First-principles data

* tetragonal Ba1 Ge3 Pd1 [No. 107], at 2 GPa: r²SCAN lowest optical phonon at the zone centre (negative if imaginary) 101.8 cm⁻¹
* BaTi2O5 [C2]: MACE-MPA-0 (machine-learned potential) lowest optical phonon at the zone centre (negative if imaginary) 69.57 cm⁻¹
* cubic lead diselenide [No. 205], under biaxial strain of +1.2% in the (111) plane: r²SCAN volume 31.6 Å³/atom
* trigonal Cd1 Si2 Sr1 Zn2 [No. 164]: PET-OMat-S (machine-learned potential) formation energy -0.11 eV/atom
* zinc-blende MgSe [F-43m], +1.2% biaxial strain in the (111) plane: TM energy relative to the unstrained cell 1.984 meV/atom, mean in-plane stress, positive in tension 1.028 GPa
* PtFe3 [R-3m]: HSE06 density of states within about 0.2 eV of the Fermi level 0.328 states/eV per atom, spin polarisation near the Fermi level -23.19 %, largest spin moment on one atom 3.313 μB [experiment: PtFe3 (Cu3Au type, Pm-3m): ordered moment 2.7 μB (for Fe, 4.2 K, atomically ordered)]
* InGaAl2Sb4 [Cm]: HSE06 electron effective mass 0.08 m_e
* NiAs-type barium oxide [No. 194], uniaxial [1-100] strain of -2.4%: PBEsol+D3(BJ)+SOC energy relative to the unstrained cell 2.637 meV/atom, uniaxial stress, positive in tension -1.778 GPa
* orthorhombic ordered Ba0.5Sr0.5O2 [No. 65]: PBEsol formation energy -1.99 eV/atom
* Hf5Si [R32]: OFR2 volume 20.1 Å³/atom
* monoclinic Au1 In1 Pd4 [No. 12], at 6 GPa: TM volume 15.3 Å³/atom
* tetragonal Mg1 Pt2 Sc1 Y1 [No. 119]: PBEsol bulk modulus 105 GPa
* ZrRuZnIn [F-43m]: r²SCAN formation energy -0.28 eV/atom
* WRu3N4 [P3m1]: PBEsol (remark: doubtful) resistivity from phonons at 300 K (in the basal plane) 27.97 μΩ cm, electrons' mean free path at 300 K 3.428 nm
* trigonal N3 Nb1 V1 Zr1 [No. 156]: HSE06 volume 10.2 Å³/atom
* Mg4ZnO5 [R-3m]: PBEsol static dielectric constant 12.2
* hexagonal Hf1 N6 Ta5 [No. 187], constrained to the HfZr5N6 lattice: PBEsol resistivity at 300 K 60.1 μΩ cm
* trigonal O6 Si2 Zr1 [No. 162]: r²SCAN hole mass (harmonic mean over directions) 1.797 m_e
* tetragonal copper tantalum nitride [No. 141]: r2SCAN+SOC theoretical smallest direct gap 1.028 eV
* cubic Fr2 I6 In1 La1 [No. 225]: HSE06 (remark: without LO-TO splitting) highest zone-center phonon 129 cm-1
* orthorhombic Co1 Zr3 [No. 63]: MS-B86bl density of states within about 0.2 eV of the Fermi level 1.218 states/eV per atom
* orthorhombic ordered Cs0.5Rb0.5Te [No. 26]: LDA (remark: doubtful: it relaxed to a cell whose proportions differ from the given one's by over 8%) formation energy -0.98 eV/atom
* triclinic Al1 Ga1 Mg1 S2 Se1 Te1 [No. 1]: PET-OMAD-S+D3(BJ) (machine-learned potential) formation energy -0.86 eV/atom
* orthorhombic Ag1 Au3 Ta6 [No. 38]: EAM (force field) (remark: doubtful: it relaxed to a cell whose proportions differ from the given one's by over 8%) transverse speed of sound in a polycrystal 1.653 km/s, elastic Debye temperature 210.7 K